Task: estimate the HLE16 result for cubic CrSc2H6 (space group Fm-3m, #225).
Answer: birefringence (extraordinary less ordinary index) 0.000

Task: estimate the PBEsol result for K4Ba4Hg4Bi3Sb (space group P-43m).
Answer: birefringence (extraordinary less ordinary index) 0.000

Q: What does PBEsol give for B2 AuCs?
A: The birefringence (extraordinary less ordinary index) is 0.000.

Task: estimate the PBEsol result for cubic V2RbCsN4 (space group F-43m, #216).
Answer: birefringence (extraordinary less ordinary index) 0.000